We ran PBEsol on the band of the antisymmetric Ge-H stretch of GeH3 bonded to Ge (2 modes per cell) at the reacting site after the step GeH4(g) → GeH3* + H* (at neighbouring atoms of two dimers in one row (bare Si and bare Ge)) on bare Si(001)-2×1 (2.4 nm² cell) (remark: the product may have lower forms) and found that its average bond length for the stretching mode is 1.534 Å.
We ran rev-vdW-DF2 on the band of the O-H stretch of weakly hydrogen-bonded OH bonded to Si (2 modes per cell) at the reacting site after the step O-H* + O-MoCl4* → (O)2MoCl3* + HCl (earlier: MoCl5 binds at O-H and loses Cl as HCl) on amorphous SiO2 surface carrying 4.1 × 10¹⁴ OH/cm² (1.5 nm² cell) (remark: one small patch, and a learned potential made the glass; the product may have lower forms) and found that its average bond length for the stretching mode is 0.978 Å.